| Crystal | Space group | Case | Functional | γ_surf [J m⁻²] |
|---|---|---|---|---|
| (011̄2)-oriented Cd₇Mg₂₄PS₃₁Tl surface | R3m | - | r2SCAN meta-GGA | 0.62 |
| BaLa2O4 | Cmcm | (131) surface | r2SCAN meta-GGA | 0.76 |